DFT results

rev-vdW-DF2//r²SCAN+rVV10 predicts that the reaction OH* + PhPO3H2 → C6H6O3P* + H2O (PhPO3H2 = phenylphosphonic acid) on SiOCH model surface of methylated a-SiO2 (2.8 Si-CH3/nm², 1.4 OH/nm²) (supercell area of 1.45 nm²) (remark: r2SCAN+rVV10 missed its lab check on barriers; one patch of a glass that a learned potential made; the slab may have a lower form) has an activation barrier relative to the adsorbed state of 1.88 eV and a ΔETS (vs. separated reactants) of 0.56 eV.
optB88-vdW//r²SCAN+rVV10 gives the reaction Hf(NMe2)4 → HfC8H24N4* (in which the surface's N-Si bond parts; Hf(NMe2)4 = tetrakis(dimethylamido)hafnium) on amorphous Si3N4, surface groups: 4.3 NH2/nm² + 4.3 NH/nm² (supercell area of 1.16 nm²) (remark: r2SCAN+rVV10 missed its lab check on barriers; its edge-sharing tetrahedra may be unusually reactive; one patch of a glass that a learned potential made; the adsorbed molecule has a nearly broken bond; the slab has a lower form) an activation barrier relative to the adsorbed state of 1.25 eV.
HSE06-D3(BJ)//r²SCAN+rVV10 predicts that the reaction O-H* + HfCl4 → O-HfCl3* + HCl (first ligand exchange) on AlN(10-10) fully covered by OH on the top Al sites and H on the top N sites, one per site (surface supercell of 0.93 nm²) (remark: r2SCAN+rVV10 missed its lab check on barriers; a lower path may exist) has an Ea from the adsorbed state of 1.29 eV and a relative energy of the transition state (zero = separated reactants) of -1.30 eV.
r²SCAN+rVV10 gives the reaction SiH3Cl(g) → SiH2Cl* + H* (dissociative adsorption) at the two atoms of one dimer (bare Ge and bare Ge) on clean Si(001)-(2×1) (surface supercell of 2.36 nm²) (remark: this method missed its lab check on barriers) an Ea from the adsorbed state of 0.48 eV, a relative energy of the transition state (zero = separated reactants) of 0.02 eV, a barrier for the reverse reaction of 1.74 eV and an overall energy barrier (largest rise from any state to a later one) of 0.48 eV.
rev-vdW-DF2//r²SCAN+rVV10 gives the etch step (*Si)SiF3 + H2O(g) → *SiH + SiF3(OH)(g) (H2O breaking the last Si-Si back bond) on Si(111) covered by 1 ML H (one per top Si atom) (cell area 1.15 nm²) (remark: r2SCAN+rVV10 missed its lab check on barriers) an Ea from the adsorbed state of 1.48 eV, an apparent activation barrier relative to the separated reactants of 1.30 eV, a reverse activation energy from the adsorbed products of 2.26 eV and an overall activation energy with desorption included, taken as the largest climb from any state to a later one of 1.48 eV.
RPBE//r²SCAN+rVV10 predicts that the reaction GaCH3(g) + H* → GaH(CH3)* (insertion in a surface bond) at a surface P atom on H-terminated InP(001)-(2×2) (one H per dimer, 1.39 nm² cell) (remark: not checked against measurements) has an Ea from the adsorbed state of 0.36 eV, a relative energy of the transition state (zero = separated reactants) of 0.33 eV and a barrier for the reverse reaction of 1.20 eV.
rev-vdW-DF2//r²SCAN+rVV10 gives the reaction AsH2C(CH3)3(g) → AsHC(CH3)3* + H* (dissociative adsorption) at neighbouring atoms of two dimers in one row (bare Ge and bare Ge) on clean Ge(001)-(2×1) (surface supercell of 2.56 nm²) (remark: r2SCAN+rVV10 missed its lab check on barriers) an Ea from the adsorbed state of 0.60 eV, a relative energy of the transition state (zero = separated reactants) of -0.42 eV and a barrier for the reverse reaction of 0.83 eV.
r²SCAN+rVV10 gives the reaction C8H17S* + H* → OctSH at a full inhibitor layer of 1-octanethiol (bound by OctSH + OH* → C8H17S* + H2O; 4.5 per nm²) on a-Al2O3 (7.2 OH/nm²) (supercell area of 1.11 nm²) (remark: this method missed its lab check on layers' densities and losses; one patch of a glass that a learned potential made; the saddle may be that of another motion; the slab has a lower form) an Ea of 1.20 eV.